r²SCAN predicts that Cs2 O8 Pd1 S2 (space group P-1) has an electron occupation of the 5p subshell per cesium atom of 6.0, a centre of gravity of the occupied Cs 5p states with respect to the top of the valence band of -6.49 eV, an electron occupation of the 4d subshell per palladium atom of 8.6, a centre of gravity of the occupied Pd 4d states with respect to the top of the valence band of -1.23 eV, an electron occupation of the 3p subshell per sulfur atom of 1.2 and a centre of gravity of the occupied S 3p states with respect to the top of the valence band of -6.72 eV.

r²SCAN gives Al2 Ga9 Mg1 (space group P4/mmm) an electron occupation of the 4s subshell per gallium atom of 1.2, an occupied Ga 4s band centre relative to EF of -5.45 eV, an electron occupation of the 4p subshell per gallium atom of 2.0, an occupied Ga 4p band centre relative to EF of -4.32 eV, an electron occupation of the 3p subshell per aluminum atom of 1.8 and an occupied Al 3p band centre relative to EF of -4.97 eV.

r²SCAN predicts that Ca1 La2 Si6 (space group P6/mmm) has an electron occupation of the 5d subshell per lanthanum atom of 2.3, an occupied La 5d band centre relative to EF of -2.65 eV, an electron occupation of the 4f subshell per lanthanum atom of 0.2, an occupied La 4f band centre relative to EF of -1.33 eV, an electron occupation of the 3p subshell per silicon atom of 2.9 and an occupied Si 3p band centre relative to EF of -3.95 eV.

r²SCAN+rVV10 predicts that Au2 Ba1 Bi1 Sb1 (space group P4/nmm) has an electron occupation of the 5p subshell per barium atom of 6.0, an occupied Ba 5p band centre relative to EF of -13.94 eV, an electron occupation of the 5d subshell per gold atom of 9.7, an occupied Au 5d band centre relative to EF of -4.78 eV, an electron occupation of the 6s subshell per bismuth atom of 1.9 and an occupied Bi 6s band centre relative to EF of -11.07 eV.

r²SCAN+rVV10 gives As3 La4 O2 Sr2 (space group I4/mmm) an electron occupation of the 4p subshell per arsenic atom of 4.2, an occupied As 4p band centre relative to EF of -2.66 eV, an electron occupation of the 2p subshell per oxygen atom of 4.8 and an occupied O 2p band centre relative to EF of -5.17 eV.

r²SCAN predicts that Ir4 La2 Si3 Sn1 (space group P-4m2) has an electron occupation of the 5d subshell per lanthanum atom of 2.2, an occupied La 5d band centre relative to EF of -3.00 eV, an electron occupation of the 4f subshell per lanthanum atom of 0.2, an occupied La 4f band centre relative to EF of -2.11 eV, an electron occupation of the 5d subshell per iridium atom of 8.1 and an occupied Ir 5d band centre relative to EF of -3.16 eV.

r²SCAN predicts that Al3 Ga1 N4 (space group P-43m) has an electron occupation of the 4s subshell per gallium atom of 0.7, a centre of gravity of the occupied Ga 4s states with respect to the top of the valence band of -6.74 eV, an electron occupation of the 4p subshell per gallium atom of 1.0, a centre of gravity of the occupied Ga 4p states with respect to the top of the valence band of -2.70 eV, an electron occupation of the 3p subshell per aluminum atom of 0.8 and a centre of gravity of the occupied Al 3p states with respect to the top of the valence band of -2.84 eV.

r²SCAN+rVV10 gives C12H12N2O2S2 (space group P2_1/c) an electron occupation of the 2p subshell per carbon atom of 2.8, a centre of gravity of the occupied C 2p states with respect to the top of the valence band of -5.39 eV, an electron occupation of the 1s subshell per hydrogen atom of 0.7, a centre of gravity of the occupied H 1s states with respect to the top of the valence band of -6.21 eV, an electron occupation of the 2p subshell per oxygen atom of 4.6 and a centre of gravity of the occupied O 2p states with respect to the top of the valence band of -2.62 eV.

r²SCAN predicts that In5 Ni1 Ti1 (space group P4/mmm) has an electron occupation of the 3d subshell per titanium atom of 3.0, an occupied Ti 3d band centre relative to EF of -1.55 eV, an electron occupation of the 3d subshell per nickel atom of 8.9, an occupied Ni 3d band centre relative to EF of -2.21 eV, an electron occupation of the 5s subshell per indium atom of 1.1 and an occupied In 5s band centre relative to EF of -6.29 eV.

r²SCAN predicts that Cu1 Pd1 Zn2 (space group Pmmn) has an electron occupation of the 4d subshell per palladium atom of 9.6, an occupied Pd 4d band centre relative to EF of -3.49 eV, an electron occupation of the 3d subshell per copper atom of 9.8, an occupied Cu 3d band centre relative to EF of -3.16 eV, an electron occupation of the 3d subshell per zinc atom of 10 and an occupied Zn 3d band centre relative to EF of -7.64 eV.

r²SCAN gives Ga3 Ge1 Pt1 Rh1 Sc3 (space group P-6) an electron occupation of the 4s subshell per gallium atom of 1.1, an occupied Ga 4s band centre relative to EF of -6.80 eV, an electron occupation of the 4p subshell per gallium atom of 2.3, an occupied Ga 4p band centre relative to EF of -3.24 eV, an electron occupation of the 4s subshell per germanium atom of 1.3 and an occupied Ge 4s band centre relative to EF of -8.84 eV.

r²SCAN+U gives La2CuZrO6 (space group P21/m) an electron occupation of the 4d subshell per zirconium atom of 1.7, a centre of gravity of the occupied Zr 4d states with respect to the top of the valence band of -3.49 eV, an electron occupation of the 2p subshell per oxygen atom of 4.9 and a centre of gravity of the occupied O 2p states with respect to the top of the valence band of -2.39 eV.

r²SCAN predicts that Ni12 Si1 Sn3 (space group P4/mmm) has an electron occupation of the 3d subshell per nickel atom of 8.9, an occupied Ni 3d band centre relative to EF of -1.90 eV, an electron occupation of the 5s subshell per tin atom of 1.5, an occupied Sn 5s band centre relative to EF of -8.57 eV, an electron occupation of the 5p subshell per tin atom of 2.9 and an occupied Sn 5p band centre relative to EF of -4.63 eV.

r²SCAN+rVV10 gives Ba1 P2 Sn2 (space group P4_2mc) an electron occupation of the 5p subshell per barium atom of 6.0, a centre of gravity of the occupied Ba 5p states with respect to the top of the valence band of -13.62 eV, an electron occupation of the 5s subshell per tin atom of 1.3, a centre of gravity of the occupied Sn 5s states with respect to the top of the valence band of -7.66 eV, an electron occupation of the 5p subshell per tin atom of 2.5 and an electron occupation of the 3p subshell per phosphorus atom of 4.1.

r²SCAN predicts that Ta2VMo6 (space group C2/m) has an electron occupation of the 5d subshell per tantalum atom of 3.9, an occupied Ta 5d band centre relative to EF of -2.36 eV, an electron occupation of the 3d subshell per vanadium atom of 3.8, an occupied V 3d band centre relative to EF of -1.61 eV, an electron occupation of the 4d subshell per molybdenum atom of 5.2 and an occupied Mo 4d band centre relative to EF of -2.52 eV.

r²SCAN+rVV10 gives S1 Te1 Th1 (space group Pnma) an electron occupation of the 6d subshell per thorium atom of 2.3, an electron occupation of the 5f subshell per thorium atom of 0.6, a centre of gravity of the occupied Th 5f states with respect to the top of the valence band of -2.34 eV, an electron occupation of the 5s subshell per tellurium atom of 1.7, a centre of gravity of the occupied Te 5s states with respect to the top of the valence band of -11.06 eV and an electron occupation of the 5p subshell per tellurium atom of 4.4.

r²SCAN predicts that Al3 Ga3 Sc2 (space group Pmmm) has an electron occupation of the 3d subshell per scandium atom of 2.2, an occupied Sc 3d band centre relative to EF of -2.27 eV, an electron occupation of the 4s subshell per gallium atom of 1.1, an occupied Ga 4s band centre relative to EF of -6.77 eV, an electron occupation of the 4p subshell per gallium atom of 2.2 and an occupied Ga 4p band centre relative to EF of -3.74 eV.

r²SCAN gives In3 O8 Rb3 Sn1 (space group R-3m) an electron occupation of the 5s subshell per tin atom of 0.7, a centre of gravity of the occupied Sn 5s states with respect to the top of the valence band of -5.49 eV, an electron occupation of the 5p subshell per tin atom of 0.9, a centre of gravity of the occupied Sn 5p states with respect to the top of the valence band of -2.90 eV, an electron occupation of the 2p subshell per oxygen atom of 5.0 and a centre of gravity of the occupied O 2p states with respect to the top of the valence band of -1.49 eV.

r²SCAN predicts that La2Pd4InAs3 (space group P-4m2) has an electron occupation of the 5s subshell per indium atom of 1.2, an occupied In 5s band centre relative to EF of -5.77 eV, an electron occupation of the 5p subshell per indium atom of 1.9, an electron occupation of the 4s subshell per arsenic atom of 1.6, an occupied As 4s band centre relative to EF of -11.48 eV and an electron occupation of the 4p subshell per arsenic atom of 3.6.

r²SCAN gives κ-Co3AlC (space group Pm-3m) an electron occupation of the 3d subshell per cobalt atom of 7.8, an occupied Co 3d band centre relative to EF of -2.39 eV, an electron occupation of the 3p subshell per aluminum atom of 2.4, an occupied Al 3p band centre relative to EF of -4.07 eV, an electron occupation of the 2p subshell per carbon atom of 3.5 and an occupied C 2p band centre relative to EF of -6.05 eV.

r²SCAN gives 6H-perovskite Ba3TiIr2O9 an electron occupation of the 5p subshell per barium atom of 5.9, an occupied Ba 5p band centre relative to EF of -12.02 eV, an electron occupation of the 3d subshell per titanium atom of 2.1, an occupied Ti 3d band centre relative to EF of -4.38 eV, an electron occupation of the 5d subshell per iridium atom of 6.7 and an occupied Ir 5d band centre relative to EF of -3.88 eV.

r²SCAN+rVV10 predicts that Fr5Br4Cl (space group Immm) has an electron occupation of the 4p subshell per bromine atom of 5.8, a centre of gravity of the occupied Br 4p states with respect to the top of the valence band of -0.33 eV, an electron occupation of the 3p subshell per chlorine atom of 5.8 and a centre of gravity of the occupied Cl 3p states with respect to the top of the valence band of -0.65 eV.

r²SCAN gives Ag2 K2 S4 U1 (space group C2/m) an electron occupation of the 3p subshell per potassium atom of 6.0, a centre of gravity of the occupied K 3p states with respect to the top of the valence band of -14.46 eV, an electron occupation of the 4d subshell per silver atom of 9.8, a centre of gravity of the occupied Ag 4d states with respect to the top of the valence band of -4.39 eV, an electron occupation of the 6d subshell per uranium atom of 2.4 and an electron occupation of the 5f subshell per uranium atom of 2.9.

r²SCAN+rVV10 gives La1 Si1 Te3 (space group P2_1/c) an electron occupation of the 5d subshell per lanthanum atom of 1.8, an electron occupation of the 4f subshell per lanthanum atom of 0.2, a centre of gravity of the occupied La 4f states with respect to the top of the valence band of -1.20 eV, an electron occupation of the 3p subshell per silicon atom of 2.6, an electron occupation of the 5s subshell per tellurium atom of 1.7 and a centre of gravity of the occupied Te 5s states with respect to the top of the valence band of -10.54 eV.